Formula	Symmetry	System	Functional	Result	experiment
CaYPd4Au2	P4/mmm	wavelength: 633, thickness: 10	r2SCAN, for the best-conducting or the mean polarisation	lowest plasmon excitation energy (polarization-averaged or polarized along the best-conducting direction) 8.78 eV	-
InSbO4	Cmmm	-	r2SCAN, averaged at 300 K	mean hole effective mass mh* 1.72 m₀	-
Sr8Al12O21Te2	Pm	gap: HSE06	the Bethe-Salpeter equation (on r2SCAN's bands)	BSE binding energy of the lowest singlet exciton 0.931 eV; total oscillator strength f_tot of the first bright exciton 0.63 per nm³; f_osc (first bright exciton, optimal polarization) 1.9 per nm³; singlet–triplet exchange splitting of the lowest exciton 643.4 meV	-
Cu2PtBr6	R-3	-	r2SCAN+D4	net magnetic moment μ 0.00 μB/atom	-
Li2AgSi2	I4_1/amd	-	PBEsol with the coupling to phonons	Sommerfeld coefficient 2.88 mJ/(mol K²)	-
V5OsSi2	P-4m2	-	PBEsol, harmonic	PBEsol frequency of the lowest zone-center optical mode (imaginary given as negative) 173 cm-1; highest Γ-point phonon frequency without LO-TO splitting (PBEsol) 392 cm-1; minimum phonon wavenumber over wave vectors that double the unit cell (DFT-PBEsol, negative when imaginary) 113 cm-1; PBEsol minimum phonon frequency ω_min (negative if imaginary, otherwise set to 0) 0 cm-1; PBEsol highest phonon frequency ω_max 427 cm-1; PBEsol mean phonon frequency ⟨ω⟩ 267 cm-1	-
NiZrSe2	P3m1	-	r2SCAN+rVV10	formation energy per atom -1.11 eV atom⁻¹	-
Na3Cu3OTe2	P31m	-	HSE06	calculated band-gap energy 0.89 eV	-
RbHgAs	P6_3/mmc	-	r2SCAN+rVV10	net magnetic moment μ 0.00 μB/atom	-
hexagonal Ge2Sb2Te5	P-3m1	-	r2SCAN+D4	density ρ 6.31 g/cm³; energy relative to competing phases 24 meV per atom	density 6.35 g/cm³ (trigonal, single crystal, X-ray density)
A15 Zr3Sn	Pm-3n	-	r2SCAN	maximum magnetic moment on an individual atom 0.17 μ_B; saturation magnetisation μ_0M_s 0.13 T; magnitude of the spin polarisation of the Fermi-level density of states 17 %; energy change from FM to the most stable non-FM ordering 7 meV per magnetic atom	-
K2CuAlH6	Fm-3m	-	r2SCAN	average volume per atom 10.9 Å^3/atom	-